We ran revPBE on a (11-20) slab of ordered Ba0.5Ca0.5F2 (R-3m) (10.3 Å thick film) and found that its γ_surf is 0.36 J m⁻².

We ran DFT-r2SCAN on Sb4SeS3I4 (Pm) (remark: doubtful: it includes the strain energy of another functional's geometry) and found that its formation energy is -0.42 eV atom⁻¹.

When a gallium substitutional on silicon (Ga_Si) (site 1 of 5) in ordered Sn0.0625Ge0.0625Si0.875 (P-42m) (1/28 substitution) is calculated with DFT-PBE, the substitution energy E_sub is 0.51 eV.

We ran DFT-PBE on a (001)-oriented film of LaSe (about 9 Å thick, with gadolinium in place of the outermost lanthanum) and found that its work function φ is 2.71 eV.

When a (11-20) slab of TiZrCS (R3m) (8.4 Å thick film) is calculated with DFT-PBE, the γ_surf is 1.95 J m⁻².

When a (11-20) slab of ordered InAs0.5Sb0.5 (P3m1) (6.7 Å thick film) is calculated with DFT-PBEsol, the ionization potential is 5.02 eV.

When the (010) surface of ThReB4 (Cmmm) (9.5 Å film) is calculated with DFT-PBEsol, the work function φ is 3.16 eV.

When a (010) slab of CoFeB2 (Amm2) (5.7 Å thick film) is calculated with SevenNet-l3i5 (machine-learned potential), the γ_surf is 2.74 J m⁻².